First-principles data

- trigonal Ni1 S14 Si2 Y6 [P3, No. 143]: DFT (r2SCAN) K$_{0}$ 72 GPa
- orthorhombic As1 Cu2 S3 [Cmc2$_{1}$, No. 36]: DFT (r2SCAN) K$_{0}$ 61 GPa
- triclinic Mg4 N4 Ti1 [P$\bar{1}$, No. 2]: DFT (r2SCAN) K$_{0}$ 132 GPa
- orthorhombic Al4 La1 Ru1 [Pmma, No. 51]: DFT (r2SCAN) K$_{0}$ 89 GPa